formula; space group; case; theory; remark; result; experimental value
VSe; Cmcm; -; r2SCAN; -; largest single-site spin moment (m_max) 2.481 Bohr magnetons; -
Fe; Fm-3m; -; r2SCAN; doubtful; largest single-site spin moment (m_max) 2.928 Bohr magnetons; Fe (γ (fcc), Fm-3m): ordered moment = 0.7 μB (for Fe, approximate, metastable γ-Fe at low temperature)
NiV2F12; P-1; sheet, 1 layer; LDA+U; -; largest single-site spin moment (m_max) 1.759 Bohr magnetons; -
RbCu2VS4; Ama2; phosphorus substituting for sulfur (next to 2 Cu and 1 V), 1 in 16; HSE06; doubtful: the result may have an error that comes from the set-up or the analysis; largest single-site spin moment (m_max) 0.288 Bohr magnetons; -
SrVZnF6; P312; -; SOGGA; -; largest single-site spin moment (m_max) 2.658 Bohr magnetons; -
NaRuBi2O6; P21/c; (001) surface, 4.0 Å film; PBEsol; not the ground state; largest single-site spin moment (m_max) 1.384 Bohr magnetons; -
MgSc2Co; P4/mmm; -; HISS; -; largest single-site spin moment (m_max) 1.720 Bohr magnetons; -
LiMgFeO3; C2; -; PBEsol+SOC; -; "largest single-site spin moment (m_max) 3.809 Bohr magnetons; highest atom-resolved orbital moment mL in absolute value 0.025 Bohr magnetons"; -